{"formula": "Sc2ZnAl", "sg": "P4/mmm, No. 123", "case": "yttrium atom occupying a scandium lattice site (YSc), 12.5% Y", "xc": "OFR2", "density of states within about 0.4 eV of the Fermi energy [states/eV per atom]": 0.610}
{"formula": "Ti4As3", "sg": "I-43d", "case": "V substituting for Ti, 1 in 16", "xc": "HISS", "remark": "doubtful: the cell isn't fully relaxed", "density of states within about 0.4 eV of the Fermi energy [states/eV per atom]": 0.512}
{"formula": "Ag3Cu4", "sg": "R3, No. 146", "case": "neutral silver monovacancy (VAg), 28-atom cell", "xc": "LDA", "density of states within about 0.4 eV of the Fermi energy [states/eV per atom]": 0.293}
{"formula": "SnSi4C2Ge3", "sg": "Cm, No. 8", "xc": "optB88-vdW", "density of states within about 0.4 eV of the Fermi energy [states/eV per atom]": 0.155}
{"formula": "ZrCr6P4", "sg": "P-6m2, No. 187", "case": "neutral carbon interstitial (C(i)), 33-atom cell", "xc": "r2SCAN", "density of states within about 0.4 eV of the Fermi energy [states/eV per atom]": 0.628, "spin polarisation in the vicinity of the Fermi level [%]": 8.86, "net μ_spin per cell [μB]": 20.16, "maximum site-projected spin moment [μB]": 2.124}
{"formula": "ZrTa2Al4", "sg": "I4/mmm", "case": "neutral Ta vacancy, 28-atom cell", "xc": "r²SCAN+SOC", "density of states within about 0.4 eV of the Fermi energy [states/eV per atom]": 0.457}
{"formula": "Cu6InSn", "sg": "P-6m2", "xc": "HSE06", "density of states within about 0.4 eV of the Fermi energy [states/eV per atom]": 0.231}
{"formula": "Pt3SeS3Te2", "sg": "P3m1, No. 156", "case": "neutral lithium interstitial (Li(i)), 36-atom cell", "xc": "vdW-DF-C09", "density of states within about 0.4 eV of the Fermi energy [states/eV per atom]": 0.325}
{"formula": "MoSiC2", "sg": "P-4m2", "case": "neutral Mo vacancy, 32-atom cell", "xc": "PBEsol", "density of states within about 0.4 eV of the Fermi energy [states/eV per atom]": 0.531}
{"formula": "Ta2WMo5N8", "sg": "P3m1, No. 156", "case": "vanadium atom occupying a molybdenum lattice site (site 4 of 5), 20% V", "xc": "MS0", "density of states within about 0.4 eV of the Fermi energy [states/eV per atom]": 0.326}
{"formula": "Hf3ZrSe6Te2", "sg": "P2/m, No. 10", "case": "neutral hafnium antisite on the tellurium site (HfTe), 24-atom cell", "xc": "rev-vdW-DF2", "density of states within about 0.4 eV of the Fermi energy [states/eV per atom]": 0.414}
{"formula": "ZrPdAg", "sg": "P4/nmm", "case": "Nb substituting for Zr, 1 in 8", "xc": "r²SCAN+SOC", "density of states within about 0.4 eV of the Fermi energy [states/eV per atom]": 0.512}
{"formula": "Rb2NaHgF6", "sg": "I4/m", "case": "Ba substituting for Rb, 1 in 6", "xc": "r2SCAN", "density of states within about 0.4 eV of the Fermi energy [states/eV per atom]": 0.458}
{"formula": "Zr3TiWSi3", "sg": "P-6c2, No. 188", "case": "scandium atom occupying a zirconium lattice site (ScZr), 1 in 12", "xc": "PBEsol", "density of states within about 0.4 eV of the Fermi energy [states/eV per atom]": 0.575}
{"formula": "Ti2WPd3Ge3", "sg": "Amm2, No. 38", "xc": "PBEsol", "density of states within about 0.4 eV of the Fermi energy [states/eV per atom]": 0.744}
{"formula": "TiTa2AlC2", "sg": "P6_3/mmc, No. 194", "case": "neutral carbon monovacancy (VC), 48-atom cell", "xc": "PBEsol", "density of states within about 0.4 eV of the Fermi energy [states/eV per atom]": 0.292}
{"formula": "Co2ZrSi2", "sg": "I4/mmm, No. 139", "case": "platinum atom occupying a cobalt lattice site (PtCo), 1 in 10", "xc": "r²SCAN+rVV10", "density of states within about 0.4 eV of the Fermi energy [states/eV per atom]": 0.488}
{"formula": "AgBrCl", "case": "2D form", "xc": "r2SCAN", "density of states within about 0.4 eV of the Fermi energy [states/eV per atom]": 0.772}
{"formula": "Hf2Ti4In3", "sg": "C2/m, No. 12", "case": "neutral indium antisite on the titanium site (InTi) (next to 2 Hf, 4 In and 6 Ti), 27-atom cell", "xc": "r2SCAN", "density of states within about 0.4 eV of the Fermi energy [states/eV per atom]": 0.779}
{"formula": "Ir4SeO7", "sg": "P1, No. 1", "case": "middle pair", "xc": "HSE12s", "density of states within about 0.4 eV of the Fermi energy [states/eV per atom]": 0.394}
{"formula": "SrMg2Rh2", "sg": "P4/mbm", "case": "neutral Sr-on-Mg antisite, 30-atom cell", "xc": "r2SCAN", "density of states within about 0.4 eV of the Fermi energy [states/eV per atom]": 0.387}
{"formula": "γ-Nb4N3", "case": "chlorine atom occupying a nitrogen lattice site (ClN) (site 1 of 2), 1 in 15", "xc": "HSE06", "density of states within about 0.4 eV of the Fermi energy [states/eV per atom]": 0.304}
{"formula": "Al", "sg": "I4/mmm, No. 139", "xc": "HLE17", "remark": "doubtful", "density of states within about 0.4 eV of the Fermi energy [states/eV per atom]": 0.380}
{"formula": "CuTeSe", "sg": "P2_13, No. 198", "case": "phosphorus atom occupying a selenium lattice site (PSe), 12.5% P", "xc": "PBEsol+SOC", "density of states within about 0.4 eV of the Fermi energy [states/eV per atom]": 0.599}